DFT results

disodium zinc pyrophosphate (Na2ZnP2O7) (P42/mnm, #136)
functional: r2SCAN
field gradient Vzz (Zn): 3.15 ×10²¹ V/m²
field gradient's asymmetry (Zn): 0.00
quadrupole coupling size (Zn): 9.30 MHz
highest NQR line (Zn): 2.79 MHz
field gradient Vzz (P): 6.35 ×10²¹ V/m²
field gradient's asymmetry (P): 0.32